Sc6GeSi2S3 (C2/m)
functional: DFT-r2SCAN
calculated band gap: 0.00 eV

BaCaSbI (R-3m)
functional: DFT-HSE06
calculated band gap: 2.44 eV

FeCo3 (P4/mmm, #123)
functional: DFT-r2SCAN
calculated band gap: 0.00 eV

La4CoIn12 (Im-3m)
functional: DFT-r2SCAN
calculated band gap: 0.00 eV

Ag2SeF6 (C2/m)
functional: DFT-HSE06
calculated band gap: 3.91 eV

LaNiPuS4 (P21/m, #11)
functional: DFT-HSE06
calculated band gap: 0.00 eV

Rb4IBr3 (I4/mmm, #139)
functional: r2SCAN+rVV10
calculated band gap: 4.63 eV

Nb3MoMn8 (P1)
functional: DFT-r2SCAN
calculated band gap: 0.00 eV

Sc2MnPtC (P4/mmm, #123)
functional: DFT-r2SCAN
calculated band gap: 0.00 eV

Li3NdSe3 (R-3, #148)
functional: DFT-HSE06
remark: 4f levels left out
calculated band gap: 3.21 eV

CaBr2·6H2O (P321)
functional: GW (G0W0 from r2SCAN)
calculated band gap: 7.13 eV

C15H12N6O3Zn (P-1, #2)
functional: DFT-HSE06
calculated band gap: 3.76 eV